Q: What does GGA-PBEsol give for NaReO4 in I41/a (+2.4% biaxial strain in the (001) plane)?
A: The strain perpendicular to the (001) plane is -1.939 %.

Q: What does GGA-PBEsol give for MnFe2Ni9 in P4/mmm, #123 (+0.75% biaxial strain parallel to (001))?
A: The strain perpendicular to the (001) plane is -0.850 %.

Q: What does GGA-PBEsol give for InLiO in P4/mmm, #123 (+1.5% biaxial strain parallel to (001))?
A: The strain perpendicular to the (001) plane is -0.300 %.

Q: What does GGA-PBEsol give for YInN2 in P4/mmm (+1% biaxial strain in the (001) plane)?
A: The strain perpendicular to the (001) plane is -0.650 %.

Task: estimate the GGA-PBE result for rutile HfO2 in P42/mnm, #136 (+3% biaxial strain parallel to (001)).
Answer: strain perpendicular to the (001) plane -1.639 %

Task: estimate the GGA-PBE result for FeGa2Te4 in P-42m, #111 (+1% biaxial strain parallel to (001)).
Answer: strain perpendicular to the (001) plane -0.997 %

Task: estimate the GGA-PBEsol result for ScGa2AlN4 in P-42m, #111 (-1% biaxial strain parallel to (001)).
Answer: strain perpendicular to the (001) plane 1.239 %

Q: What does GGA-PBEsol give for Sr3Ru2O5Br2 in I4/mmm, #139 (-1.5% biaxial strain parallel to (001))?
A: The strain perpendicular to the (001) plane is 3.664 %.

Task: estimate the GGA-PBEsol result for Ba2ZrPbO6 in P4/mmm (+1.2% biaxial strain in the (001) plane).
Answer: strain perpendicular to the (001) plane -0.639 %

Task: estimate the GGA-PBE result for AgCuO2 in C2/m, #12 (-1% biaxial strain parallel to (001)) (remark: doubtful: the result may have an error that comes from the set-up or the analysis).
Answer: strain perpendicular to the (001) plane 1.542 %

Task: estimate the GGA-PBEsol result for CoAgAl2 in P4/mmm, #123 (-3% biaxial strain parallel to (001)).
Answer: strain perpendicular to the (001) plane 4.717 %

Q: What does GGA-PBE give for Sr3Ti2SnO9 in P4/mmm, #123 (+1.5% biaxial strain parallel to (001))?
A: The strain perpendicular to the (001) plane is -0.854 %.

Task: estimate the GGA-PBEsol result for HfTi2VO8 in P-4m2, #115 (+1.2% biaxial strain parallel to (001)).
Answer: strain perpendicular to the (001) plane -1.600 %

Q: What does GGA-PBE give for RhCuAl2 in P4mm, #99 (+2% biaxial strain parallel to (001)) (remark: doubtful)?
A: The strain perpendicular to the (001) plane is -1.459 %.

Q: What does r²SCAN give for Sr3HfTiO7 in I4mm, #107 (-2.4% biaxial strain parallel to (001))?
A: The strain perpendicular to the (001) plane is 1.495 %.

Q: What does GGA-PBEsol give for Sr2HfSnO6 in P4/m, #83 (+1% biaxial strain parallel to (001))?
A: The strain perpendicular to the (001) plane is -0.556 %.

Task: estimate the GGA-PBE result for Ba2ZrSi2O8 in P4bm (-1.5% biaxial strain in the (001) plane).
Answer: strain perpendicular to the (001) plane 1.661 %

Task: estimate the PBE+D3(BJ) result for CdHgBr4 in P-4m2, #115 (+2% biaxial strain parallel to (001)).
Answer: strain perpendicular to the (001) plane -3.391 %

Q: What does GGA-PBEsol give for perovskite SrTaNO2 in I4/mcm (+2.4% biaxial strain in the (001) plane)?
A: The strain perpendicular to the (001) plane is -1.034 %.

Task: estimate the GGA-PBEsol result for LaB12Pb in P4/mmm (+1% biaxial strain in the (001) plane).
Answer: strain perpendicular to the (001) plane -0.160 %

Q: What does GGA-PBE give for tetragonal CuMnAs in P4/nmm, #129 (-1.5% biaxial strain parallel to (001))?
A: The strain perpendicular to the (001) plane is 1.115 %.

Q: What does GGA-PBEsol give for Pb2ZrTiO6 in I4/m, #87 (+1.6% biaxial strain parallel to (001))?
A: The strain perpendicular to the (001) plane is -1.156 %.

Q: What does GGA-PBEsol give for VTaO4 in I41md, #109 (+2% biaxial strain parallel to (001))?
A: The strain perpendicular to the (001) plane is -1.546 %.

Task: estimate the GGA-PBE result for K2TaNbO6 in P4mm, #99 (-1.6% biaxial strain parallel to (001)).
Answer: strain perpendicular to the (001) plane 2.928 %